{"formula": "low-density amorphous structure of InGaZnO4 at 4.75 grams per cubic centimetre", "case": "O atom (bonded to 2 In and 2 Zn; to 1 In and 2 Zn without the defect; 3.41 Å from the defect) at an O vacancy (charge +2; the missing O was bonded to 3 In; nearest metals In at 2.3 Å, In at 2.5 Å, In at 2.7 Å, Ga at 3.2 Å and Ga at 3.6 Å)", "xc": "HSE06 on r2SCAN geometries", "remark": "such values missed their lab check; a learned potential made the glass", "¹⁷O C_Q [MHz]": -3.46}